With r²SCAN, we obtain for the Mn$_3$Fe$_3$Ni$_4$ (110) surface (space group P4/mmm, #123) (t$_{film}$ = 5.2 Å) a density of states N(E) averaged over approximately E$_F$ ± 0.2 eV of 0.734 states/eV per atom, a degree of spin polarisation around E$_F$ of -58.01 % and a max. atomic spin moment m$_s$ of 4.021 Bohr magnetons.

Calculations on V$_4$Se$_3$S$_5$ (space group Cm, #8) with rVV10 yield a crystal density of 4.409 g/cm^3, an average nearest-neighbor distance ⟨d$_{NN}$⟩ of 2.401 Å, a unit-cell parameter a of 11.45 Å, a b lattice parameter of 6.597 Å, a unit-cell edge length c of 5.993 Å and an interaxial angle β in the conventional cell of 90.75 deg.

With SOGGA, we obtain for RbMgAgTe2 (space group I-4m2) a CBM effective mass of 0.15 m_0.

Calculations on BaInSnH (space group P3m1, #156) with PET-OMAD-S (machine-learned potential) yield a volume of 25.6 Å³/atom.

With N12, we obtain for a C$_\text{N}$ center in Zr$_3$SnN (space group Cmcm, #63) (1-in-6 replacement) a density of states N(E) averaged over approximately E$_F$ ± 0.4 eV of 0.509 states/eV per atom.

Calculations on a B$_\text{i}^{0}$ center in Ag$_2$Zn$_3$Al$_2$ (space group C2/m, #12) (28-atom supercell, elemental reference states) with MACE-MPA-0 (machine-learned potential) yield a formation enthalpy of 1.55 eV.

Calculations on Cs$_2$N$_3$Br (space group P4/mbm, #127) with MACE-MPA-0 (machine-learned potential) (remark: without LO-TO splitting) yield an ω$_{max}$(Γ) of 2285 cm^-1.

With rSCAN, we obtain for BaAl$_4$O$_7$ (space group Pmn2$_1$, #31) (remark: doubtful: it includes the strain energy of another functional's geometry) a ΔH$_f$ of -3.37 eV atom⁻¹.

With PET-OMat-S (machine-learned potential), we obtain for a Sb$_\text{Bi}$ center (12-fold site) in Ba$_2$GaBi$_5$ (space group I4mm, #107) (1-in-20 replacement) an energy of substitution of -0.03 eV.

With HSE06+D3(BJ), we obtain for Ga$_8$TeSe$_3$S$_4$ (space group P1, #1) a computed max. energy gap near E$_F$ of 2.056 eV and a computed E$_{LUMO}$ − E$_{HOMO}$ of 2.056 eV.

With HSE, we obtain for the Mg$_2$SSe (010) surface (space group Pmmn, #59) (t$_{film}$ = 5.3 Å) a computed electronic band gap of 3.39 eV.

With r²SCAN, we obtain for a Hg$_\text{Ag}^{0}$ center (site 1 of 2) in beta-silver mercury iodide (35-atom supercell, elemental reference states) a formation enthalpy of 0.93 eV.

Calculations on Sr$_3$Zn$_{11}$ (space group C2/m, #12) with r²SCAN yield a unit-cell parameter a of 14.14 Å, a b lattice parameter of 9.239 Å and a unit-cell edge length c of 4.457 Å.

Calculations on La$_5$GeSe$_4$ (space group I4/m, #87) with r²SCAN yield a unit-cell parameter a of 9.733 Å and a unit-cell edge length c of 6.139 Å.

With TASK, we obtain for a V$_\text{Sn}^{0}$ center in Mg$_3$CdSn$_2$O$_8$ (space group C2/m, #12) (28-atom host supercell) a total magnetic moment per cell of 4 Bohr magnetons and a max. atomic spin moment m$_s$ of 0.724 Bohr magnetons.

With SG4, we obtain for a Cd$_\text{In}$ center (6-fold site) in LaPdIn$_4$ (space group P2$_1$/m, #11) (1-in-16 replacement) (remark: doubtful: it includes the strain energy of another functional's geometry) an energy of substitution of 0.09 eV.

Calculations on La$_3$YBiSb$_3$ (space group Amm2, #38) with PET-OMat-S (machine-learned potential) yield a ΔH$_f$ of -1.17 eV atom⁻¹.

With GGA-PBEsol, we obtain for the Sc$_4$AuGa$_3$ (110) surface (space group P4/mmm, #123) (t$_{film}$ = 4.7 Å) an electron work function of 3.78 eV.

Calculations on Re substituting for Fe (6-fold site) in Fe3O4 (space group I41/amd) (1 in 12) with r2SCAN+rVV10 (remark: doubtful: it includes the strain energy of another functional's geometry) yield an energy of substitution of 0.78 eV.

Calculations on As substituting for Se (site 2 of 2) in ZnIn2S2Se2 (space group P1) (1 in 10) with HSE yield a computed max. energy gap near E$_F$ of 1.517 eV, a computed E$_{LUMO}$ − E$_{HOMO}$ of 1.517 eV, a total magnetic moment per cell of 1 Bohr magnetons and a max. atomic spin moment m$_s$ of 0.457 Bohr magnetons.

With r2SCAN+D3(BJ), we obtain for a sheet of SrBiSe2F (space group P4/nmm) (1 layer) a harmonic mean of the directional hole effective masses of 0.101 m_0.

Calculations on the Ti$_2$InGa (110) surface (space group P4/mmm, #123) (t$_{film}$ = 8.1 Å) with HSE (remark: doubtful: it includes the strain energy of another functional's geometry) yield an E$_{surf}$ of 1.57 J/m^2.

With SevenNet-l3i5 (machine-learned potential), we obtain for a V$_\text{Cd}^{0}$ center (next to 4 Se) in Cd$_3$SSe$_2$ (space group P6$_3$mc, #186) (48-atom supercell, elemental reference states) a formation enthalpy of 2.51 eV.

With PBEsol+DMFT, we obtain for V$_2$GaC (space group P6$_3$/mmc, #194) a largest long-lived d-shell local moment in the paramagnetic state of 0.162 Bohr magnetons and a largest instantaneous d-shell magnetic moment of 1.795 Bohr magnetons.

With HSE, we obtain for an Ag$_\text{Pt}$ center (10-fold site) in YScPt$_2$ (space group P2$_1$/m, #11) (1-in-16 replacement) an energy of substitution of 2.13 eV.

With LDA, we obtain for Cd$_2$Mg$_5$ZnTe$_8$ (space group Amm2, #38) (remark: doubtful: it includes the strain energy of another functional's geometry) a ΔH$_f$ of -0.64 eV atom⁻¹.

Calculations on Pt$_2$NiZn (space group I4/mmm, #139) with GGA-PBEsol yield a ΔH$_f$ of -0.30 eV atom⁻¹.

Calculations on Hg substituting for Al in Ca4Zn2Al (space group R-3m) (1 in 4) with r²SCAN yield an energy of substitution of -0.73 eV.

Calculations on the (001) surface of B20 MnSi (space group P213) (6.7 Å film) with r²SCAN yield a computed electronic band gap of 0.00 eV. Experiment gives bulk MnSi (P213) a band gap of 0 eV (a metal, no gap).

With N12-SX, we obtain for the (11-20) surface of FrScSe2 (space group P63/mmc) (8.0 Å film) an ionization potential (IP) of 4.32 eV.

Calculations on a Pb$_\text{Ge}$ center in Cu$_2$ZnGeTe$_4$ (space group I$\bar{4}$2m, #121) (1-in-4 replacement) with HSE yield a computed max. energy gap near E$_F$ of 0.212 eV and a computed E$_{LUMO}$ − E$_{HOMO}$ of 0.000 eV.

With GGA-PBEsol, we obtain for a Ti$_\text{Ba}^{0}$ center (site 1 of 2) in Ba$_3$Ti$_2$MnO$_9$ (space group P$\bar{3}$m1, #164) (45-atom host supercell) (remark: doubtful: the moment doesn't fit the electron count, so bands are partly filled on this k-mesh) a total magnetic moment per cell of 9.683 Bohr magnetons and a max. atomic spin moment m$_s$ of 2.344 Bohr magnetons.